First-principles data

one HCl molecule on a freestanding h-BN monolayer with one hydrogen-passivated nanopore (a six-atom hexagon removed, 6 rim atoms, one H per rim atom), in its physisorption well; r²SCAN+rVV10; out-of-plane distance of the mass center from the middle plane of the sheet: 2.56 angstrom; in-plane distance from the molecule's centre of mass to the defect centre: 1.25 angstrom; angle between the line from the molecule's Cl to its H and the normal that points away from the sheet: 139 degrees; net Bader charge on the molecule: -0.04 e; d_min(H_mol–N_sheet): 2.03 angstrom; Cl-H bond length in the molecule: 1.299 Å